Simulation summary

Formula & Symmetry & Case & Theory & Remark & Result \\
\hline
YCuSe2 & P3m1 & (11-20) surface, 8.1 Å film & DFT (PBEsol) & - & ionization energy 4.67 eV \\
Al2MoO6 (aluminum molybdenum oxide) & P4_2/mnm, #136 & (100) face, 9.0-Å-thick slab & HSE06 hybrid DFT & - & CBM depth below vacuum 6.43 eV \\
Y4RhAl & F-43m & Tl substituting for Al, 1 in 4 & r2SCAN meta-GGA & - & electronic DOS in a window of about ±0.4 eV centered on the Fermi energy 0.768 states/eV per atom \\
Mn3Ni intermetallic & I4/mmm, #139 & (100) face, 8.7-Å-thick slab & DFT-LDA & doubtful & calculated band-gap energy 0.00 eV \\
Cd3Zn5Te8 (cadmium zinc telluride) & P1, #1 & As-for-Te substitution (AsTe) (site 7 of 8), 1 out of 16 & DFT-LDA & - & calculated largest energy gap near the Fermi level 0.631 eV; calculated highest occupied to lowest unoccupied eigenvalue gap 0.000 eV \\
Pd3AsSe & C2/m, #12 & - & r2SCAN meta-GGA & without LO-TO splitting & top zone-centre optical mode 263 cm⁻¹ \\
Cd3S2Te & Fdd2, #43 & Cl-for-S substitution (ClS) (site 3 of 3), 1 out of 8 & HSE06 hybrid DFT & - & calculated largest energy gap near the Fermi level 1.354 eV; calculated highest occupied to lowest unoccupied eigenvalue gap 0.000 eV \\
Ir5Rh intermetallic & Amm2, #38 & Pd-for-Rh substitution (PdRh), 1 out of 6 & HSE06 hybrid DFT & - & substitutional energy 0.50 eV \\
NiAsO4 & I4_1md, #109 & - & DFT (PBEsol) & - & magnetic moment per atom 0.16 μB/atom \\
Ti4Nb3WCu4 intermetallic & I4mm, #107 & - & DFT (PBEsol) & - & ΔEf -0.10 eV per atom \\
Fe4NiAl5 intermetallic & P4/mmm, #123 & (110) face, 4.0-Å-thick slab & DFT (PBEsol) & - & surface formation energy 2.02 J/m2 \\
Sn2SSe3 & P1, #1 & - & r²SCAN+D3(BJ) & - & lattice parameter a 3.787 Å; unit cell dimension b 6.553 Å; c-axis length 12.90 Å \\